| Formula | Space group | Functional | Result |
|---|---|---|---|
| Cu(OH)F | P21/c | r²SCAN+rVV10 | me* at 4° from c 3.4 m0; electron effective mass along [010] 4.3 m0 |
| Y5GaAl4 | P4/mmm | r²SCAN | average QTAIM atomic volume of Y 17.6 Å3; average QTAIM atomic volume of Ga 28.3 Å3; average QTAIM atomic volume of Al 29.0 Å3 |